Calculated properties

When Cd4SeSTe2 [Pm] (-1.2% biaxial strain in the (001) plane) is calculated with PET-OMat-S (machine-learned potential), the average volume per atom is 32 Å3/atom.
When rhombohedral indium gallium sulfide (InGaS2) [R3m] is calculated with PET-OMAD-S+D3(BJ) (machine-learned potential), the average volume per atom is 22 Å3/atom.
When hexagonal intermetallic AlSn [P-6m2] (-3% strain applied along the [0001] axis) is calculated with DFT (LDA) (remark: without LO-TO splitting), the top zone-centre optical mode is 241 cm⁻¹.
We ran PBE+U on MnFeF5 [C2/c] and found that its formation energy is -2.8 eV per atom.
When Sb2STe2 [R3m] is calculated with PBE+D3(BJ), the lowest Γ-point phonon frequency excluding acoustic modes (imaginary reported as negative) is 51.92 cm⁻¹.
We ran DFT (LDA) on BiPF10 [P-1] (+3% biaxial strain in the (010) plane) and found that its computed smallest direct gap is 1.725 eV.
When rhombohedral iron indium oxide (Fe2InO4) [R-3m] (ISPIN = 1) is calculated with DFT (PBE), the D(E) averaged from about 0.4 eV below to about 0.4 eV above E_F is 0.863 states/eV per atom.
We ran vdW-DF-cx on hexagonal MoWN2Br2 [P-6m2] and found that its D(E) averaged from about 0.2 eV below to about 0.2 eV above E_F is 0.861 states/eV per atom.
We ran MACE-MPA-0 (machine-learned potential) on InLi7O4 [Pmmm] and found that its Voigt–Reuss–Hill shear modulus is 27.55 GPa and its isotropic Young's modulus in the Voigt–Reuss–Hill (VRH) scheme is 71.03 GPa.
We ran DFT (LDA) on trigonal AlInAsSb [P3m1] and found that its average volume per atom is 28 Å3/atom.
When MgPb [Pmma] (+3% biaxial strain in the (001) plane) is calculated with EAM (force field) (remark: doubtful: it relaxed to a cell whose proportions differ from the given one's by over 8%), the strain energy per atom is 8.057 meV/atom and the mean in-plane stress σ_∥ (positive = tensile) is 1.605 GPa.
We ran DFT (PBE) on 15R-zinc(II) sulfide and found that its structural energy difference relative to the P3m1 form is 0.44 meV/atom.
We ran PBE+D3(BJ) on trigonal Al3B5P8 [P3m1] (keeping the Al3B5As8 lattice) and found that its D(E) averaged from about 0.4 eV below to about 0.4 eV above E_F is 0.284 states/eV per atom.
When rhombohedral Zn4CdS4Te [R3m] is calculated with MACE-MPA-0 (machine-learned potential), the average volume per atom is 23 Å3/atom.
When an ultrathin sheet of Sn3S2Se4 is calculated with DFT (PBEsol) (remark: doubtful), the VBM depth below vacuum is 6.2 eV.
When monoclinic intermetallic BaNi2Sn2 [P21/m] is calculated with DFT (PBE), the largest local magnetic moment (spin contribution) is 0.000 Bohr magnetons.
When face-centered cubic cobalt metal is calculated with DFT (PBE), the volumetric mass density is 9.020 g/cm³, the nearest-neighbor distance averaged over all atoms is 2.485 Å, the lattice parameter along the a axis is 3.514 Å and the minimum pair distance r_min around Co sites is 2.485 Å. Measurements on it find a density of 8.67 g/cm³ (cubic, single crystal, 298 K, X-ray diffraction) and a = 3.544 Å (γ (β), face-centered cubic).
We ran DFT (PBE) on monoclinic cadmium mercury telluride (Cd3HgTe4) [Pm] ([010] axis strained by +3%, remaining dimensions unchanged) (remark: doubtful) and found that its strain energy per atom is 4.954 meV/atom.
When YCuNi4 [Cmmm] is calculated with MACE-MPA-0 (machine-learned potential), the formation energy is -0.3 eV per atom.
When β-NaFeO2-type zinc germanium dinitride (under +3% shear between [001] and [010]) is calculated with DFT (PBE), the hole eff. mass (directional harmonic avg.) is 0.491 m_0.
When WMoO4 [P-6m2] is calculated with r2SCAN+rVV10, the lowest Γ-point phonon frequency excluding acoustic modes (imaginary reported as negative) is 30.13 cm⁻¹.
When monoclinic magnesium mercury zinc sulfide (Mg3Hg3Zn2S8) [C2/m] is calculated with MACE-MPA-0+D3(BJ) (machine-learned potential) (remark: without LO-TO splitting), the top zone-centre optical mode is 378 cm⁻¹.
When tetragonal Ga2PAs [P-4m2] is calculated with DFT (LDA), the m_e* is 0.07 m_0.
We ran DFT (PBEsol) on Ti4CoNiCu2 [P4mm] (+3.6% biaxial strain in the (110) plane) and found that its computed band-gap energy is 0.0 eV.